[r2SCAN+rVV10//rev-vdW-DF2] C15 HfZn₂ in Fd3̄m, #227 (remark: not checked against measurements): heat of formation at 298 K from harmonic phonons = -0.301 eV per atom
[B2GP-PLYP-D3(BJ)//ωB97X-D3(BJ)] gaseous Hf(NCO)2, name: bis(isocyanato)hafnium: S–T gap E_triplet − E_singlet (without ZPVE) = 0.54 eV
[RPBE-D3//r2SCAN+rVV10] O₃ on am-InGaZnO₄ with a surface OH concentration of 6.9×10¹⁴ cm⁻², intact molecule, surface coverage 0.86 nm^-2 (remark: not checked against measurements; one small patch, and a learned potential made the glass; the surface is metastable, as it has a lower form; a bond of the surface opens): adsorption energy (negative if bound) = -0.42 eV
[r2SCAN on r2SCAN+rVV10 geometries] OSG network (SiCOH) of composition Si₃₂C₁₆O₄₈H₃₂ whose bridging units are 25% CH₂, reaction Si-C + NH3 → Si-NH2 + H-C of one molecule with one Si-C bond, attack on Si bonded to 2 O and 2 C, cleaving one typical 1.87 Å bond to C that carries 2 H and 2 Si, at 108°, 108° and 120° to that bond (remark: not checked against measurements; the glass is a bond-switching model): energy of the unreacted molecule adjacent to the bond vs. the isolated molecule and guest-free glass = -0.06 eV
[r2SCAN ΔSCF on r2SCAN+rVV10 geometries] bare α-Al2O3(0001), surface Al atom (bonded to 3 O, and to F of the adsorbate; 0.5 Å above the adsorbate-free surface's top heavy atom) beside reacted MoF6 (split into F4Mo (on Al and O) and 2 × F (on Al)), coverage 0.73 per nm² (remark: its lab check passed, but had no case like this; its calibration, in a metal, may not carry over; other products may be lower): aluminum 2p3/2 ionisation energy referred to the adsorbate-free surface's vacuum level after calibration against a single measured line = 78.45 eV
[r2SCAN+rVV10] wz-GaN:Ca,Ti with 8.33% Ca and 8.33% Ti as percentages of all cation sites, stress-free, Ga₄₀Ca₄Ti₄N₄₈ SQS supercell, one configuration: mass density = 5.581 g/cm3, effective polar phonon frequency perpendicular to the c axis = 529 1/cm, effective frequency of polar phonons polarised along c = 470 1/cm
[scalar-relativistic r2SCAN] isolated neutral Ti–Tc atom pair, lowest state found, V(r)/(Z_1Z_2e²/4πε_0r) (remark: not checked against measurements): interatomic screening function at 0.6 Å separation = 0.0402, interatomic screening function at 0.7 Å separation = 0.0269, interatomic screening function at 0.8 Å separation = 0.0173
[r2SCAN ΔSCF on r2SCAN+rVV10 geometries] (101) surface of α-cristobalite SiO₂ with a single-silanol density of 4.9 nm⁻², N atom (in C4H11NSi; bonded to 2 C and Si; accepting an H bond from O) of the adsorbed product of the step O-SiH2(NEt2)* + H → O-SiH(NEt2)* + H2 (earlier: SiH2(NEt2)2 binds at O-H and loses NEt2 as HNEt2), surface coverage 0.61 nm⁻² (remark: not checked against measurements; the product may have lower forms): core-level N 1s binding-energy shift (relative to N bonded to 2 C and Si in gaseous SiH2(NEt2)2) = 0.81 eV, initial-state part of the N 1s shift (relative to N bonded to 2 C and Si in gaseous SiH2(NEt2)2) = 1.60 eV, final-state (screening) part of the N 1s shift (relative to N bonded to 2 C and Si in gaseous SiH2(NEt2)2) = -0.79 eV
[HSE06] 4H-SiC, calcium-for-silicon substitution, Si_k site, net magnetic moment 1 μB when the charge is -1 and 0 μB when it is -2 (remark: such values missed their lab check): Franck–Condon relaxation energy in charge state -1 after a vertical transition from charge state -2 = 0.40 eV, Huang–Rhys factor S for relaxation in charge state -1 from the geometry of charge state -2 = 7.5, effective vibrational energy ħΩ of the charge -1 state along the -1/-2 configuration coordinate = 46 meV, Franck–Condon relaxation energy in charge state -2 after a vertical transition from charge state -1 = 0.46 eV, Huang–Rhys factor S for relaxation in charge state -2 from the geometry of charge state -1 = 8.3, effective vibrational energy ħΩ of the charge -2 state along the -1/-2 configuration coordinate = 49 meV
[rev-vdW-DF2//r2SCAN+rVV10] W (110), bare, HfI4 adsorbed on a full inhibitor layer of 3-hexyne (bound by hexyne → C6H9* + ½ H2; 3.4 per nm²), less one molecule per cell,, surface cell area 1.48 nm² (remark: not checked against measurements): E_ads of the molecule (negative = bound) = -0.74 eV
[r2SCAN molecular dynamics] initially bare Si(100), with buckled dimers (p(2×2)), then modified (added F: 16.9 per nm²), recoil ejection of SiF3 from the surface, kick along the outward normal to the group SiF3 as a whole, which has 1 Si-Si bond to the surface and whose Si lies 0.67 Å below the highest atom, 1.18 nm² cell at 0 K, one trajectory after a recoil of 4.183 eV: increase in potential energy at t = 16.99 fs = 0.69 eV, increase in potential energy at t = 39.57 fs = 1.78 eV, increase in potential energy at t = 62.45 fs = 2.68 eV, increase in potential energy at t = 98.41 fs = 3.41 eV
[ωB97M-V/SMD//B3LYP-D4] aqueous cleavage of the Ti-N bond of Ti(OH)3-NHTi(OH)3 (a cluster model of the oxidised surface of a nitride of Ti) by two HF, extra explicit H2O: 3, etchant: 1 mol/L, preassociated, pathway: metal binds incoming ligand first (remark: this method missed its lab check; rough, as its top isn't a saddle; the metal has fewer neighbors than in many solids, so may react far more easily than its film; the metal may hold too few waters; ωB97M-V's barriers on metals are below measured ones; forms with a further bridge, which can be much lower, were left out): maximum Gibbs energy rise from the reactants or any minimum to a later transition state at 25 °C = 41.3 kJ/mol, log10 k (Eyring, per bond, k in s⁻¹, 25 °C, 1 M preassociated etchant) = 5.6